Computed values

MoW2TaS8 in P1 was studied in GFN1-xTB (tight binding), where its density of states within about 0.4 eV of the Fermi energy equals 0.356 states/eV per atom, its Hill-averaged shear modulus G_H equals 34.30 GPa, its Young's modulus (Voigt–Reuss–Hill average) equals 86.23 GPa, its Γ-point frequency of the computational cell's topmost phonon branch equals 417.3 cm^-1 and its Poisson's ratio (Voigt–Reuss–Hill average) equals 0.257.